First-principles data

When orthorhombic Ti2Ga3Al3 [Pmmm] is calculated with r²SCAN, the plasma frequency is 5.48 eV, the rms Fermi velocity is 5.70 ×10⁵ m/s, the resistivity times mean free path is 10.7 ×10⁻¹⁶ Ω m², the lowest plasma frequency is 5.26 eV, the highest plasma frequency is 5.71 eV and the resistivity times mean free path along best axis is 10.4 ×10⁻¹⁶ Ω m².

We ran r²SCAN on orthorhombic TiMo3 [Immm] and found that its reflectance (450 nm) is 60 %, its reflectance (550 nm) is 61 %, its reflectance (633 nm) is 63 % and its reflectance (650 nm) is 63 %.

We ran r2SCAN+rVV10 on monoclinic Tl3ZrBr6 [P21/c] and found that its nearest neighbours (Zr–Br) is 2.69 Å and its nearest neighbours (Tl–Br) is 3.21 Å.

We ran r²SCAN on orthorhombic Sc3Zn [Imma] and found that its nearest neighbours (Sc–Zn) is 2.64 Å.

We ran r²SCAN on orthorhombic La3Ag3In8 [Immm] and found that its theoretical band gap is 0.0 eV.

We ran r²SCAN on orthorhombic La2Ru5Si4 [Fmmm] and found that its nearest neighbours (Ru–Si) is 2.31 Å and its nearest neighbours (La–La) is 3.32 Å.

We ran HSE on cubic Ca4Ir6O19 [I23] and found that its theoretical band gap is 0.0 eV.

We ran r2SCAN+rVV10 on trigonal TaNb2Te2Se4 [P3m1] and found that its sizes of spin moments (with spin-orbit coupling, Ta) is 0.03 μB and its sizes of spin moments (with spin-orbit coupling, Nb) is 0.52 μB.

We ran r²SCAN on orthorhombic MgZn4 [Cmcm] and found that its wavelength (dip in reflectance) is 700 nm and its reflectance (dip in reflectance) is 81 %.

We ran r2SCAN+rVV10 on triclinic K2VSeS2 [P-1] and found that its electron effective mass is 2.40 m_e.

When triclinic Zr13Zn2 [P-1] is calculated with r²SCAN (remark: metallic, and in good metals electrons carry most of the heat), the bulk over shear modulus is 2.45, the longitudinal sound speed is 4.75 km/s, the transverse sound speed is 2.44 km/s, the mean sound speed is 2.74 km/s, the Debye temperature is 291 K and the minimum lattice thermal conductivity is 0.68 W/(m K).

When monoclinic LaGa2AlS6 [C2/c] is calculated with r²SCAN, the density is 3.51 g/cm³.

We ran r2SCAN+U on monoclinic AgZnCoF6 [Cc] and found that its theoretical band gap is 0.5 eV.

When KV2AsO8 [C2/m] is calculated with r2SCAN + SOC, the valence spin splitting is 0.00 meV, the valence spin splitting coefficient α is 0.00 eV Å, the conduction spin splitting is 0.00 meV and the conduction spin splitting coefficient α is 0.00 eV Å.

When Y4Ru3Ag [P4/mmm] is calculated with r²SCAN, the interband ε2 (0.5 eV) is 72, the interband ε2 (0.75 eV) is 41, the interband ε2 (1 eV) is 29, the interband ε2 (1.25 eV) is 25, the interband ε2 (1.5 eV) is 21 and the interband ε2 (2 eV) is 14.

We ran r²SCAN on hexagonal Pd2InGa [P63/mmc] and found that its colour CIELAB (L*) is 80, its colour CIELAB (a*) is -1, its colour CIELAB (b*) is 1 and its colour CIELAB (C*) is 1.

When CaCu3Co4O12 [Im-3] is calculated with r2SCAN+U, the log moment slope with log volume is 7.84 and the hydrostatic bulk modulus is 213 GPa.

We ran r2SCAN+rVV10 on orthorhombic TlHgCl3 [Pnma] and found that its bulk over shear modulus is 2.35, its longitudinal sound speed is 2.26 km/s, its transverse sound speed is 1.18 km/s, its mean sound speed is 1.32 km/s, its Debye temperature is 131 K and its minimum lattice thermal conductivity is 0.29 W/(m K).

We ran r2SCAN+U on orthorhombic Sr2YAlCr2O7 [Ima2] and found that its volume is 13 Å³/atom.

We ran r²SCAN on cubic Co25Ni4 [I-43m] and found that its site moments (Ni) is 0.71 μB.

We ran r2SCAN+rVV10 on orthorhombic caesium lead bromide and found that its electron mass (along c) is 0.32 m_e, its electron mass (along a) is 0.35 m_e and its electron mass (along b) is 0.59 m_e.

We ran r²SCAN on tetragonal NiZnSi [P4/nmm] and found that its formation energy is -0.2 eV/atom.

We ran r²SCAN on hexagonal DyRh3B2 [P6/mmm] and found that its field gradient Vzz (Rh) is 6.62 ×10²¹ V/m², its field gradient's asymmetry (Rh) is 0.75, its field gradient Vzz (B) is -0.42 ×10²¹ V/m², its field gradient's asymmetry (B) is 0.00, its quadrupole coupling size (B) is 0.412 MHz and its highest NQR line (B) is 0.206 MHz.

We ran r2SCAN+rVV10 on tetragonal Ca2La2Sb2N [I4/mmm] and found that its permittivity at 633 nm (ε1) is 11 and its permittivity at 633 nm (ε2) is 4.5.